First-principles data

HSE06 hybrid DFT run on diamond cubic Si (Fd-3m), interstitial W finished: transition level ε(+1/0) measured from the VBM = 0.42 eV, transition level ε(+1/0) measured down from the CBM = 0.73 eV; vs experimental value: Si (Fd-3m): defect level above the valence band = 0.4 eV (for W, donor, interstitial W, DLTS), defect level above the valence band = 0.4 eV (for W, donor, probably interstitial)
r²SCAN with HSE06 band edges run on β-BiNbO4, native Nb interstitial (remark: further charges may be stable) finished: transition level ε(+1/0) measured from the VBM = 3.06 eV, transition level ε(+1/0) measured down from the CBM = 0.78 eV, transition level ε(0/-1) measured from the VBM = 3.34 eV, transition level ε(0/-1) measured down from the CBM = 0.50 eV
HSE06 hybrid DFT run on CdIn4As4Se (R3m), Cr on In's site, site 3a at 0 0 0.4 finished: transition level ε(+1/0) measured from the VBM = 0.04 eV, transition level ε(+1/0) measured down from the CBM = 0.40 eV
HSE06 hybrid DFT run on rhombohedral CaSc2TiO6 (R3), missing Ti atom finished: transition level ε(0/-2) measured from the VBM = 1.81 eV, transition level ε(0/-2) measured down from the CBM = 3.40 eV
r²SCAN with HSE06 band edges run on CdPtGeO5 (C2/c), interstitial O (remark: further charges may be stable) finished: transition level ε(0/-2) measured from the VBM = 0.40 eV
DD-RSH-CAM run on monoclinic Cu2MgSiTe3S (Cm), F dopant on a Te site, 4b (0.13, 0.24, 0.74) finished: transition level ε(+1/-1) measured from the VBM = 1.12 eV, transition level ε(+1/-1) measured down from the CBM = 0.85 eV
PBE0 run on rhombohedral LaAlO3 (R-3c), H interstitial defect finished: transition level ε(+1/-1) measured from the VBM = 4.69 eV
r2SCAN meta-GGA run on GaSb-I, defect pair of a Be dopant on a Ga site and a missing Ga atom (remark: Be_Ga–v_Ga can rearrange into a lower defect) finished: transition level ε(-2/-3) measured from the VBM = 0.30 eV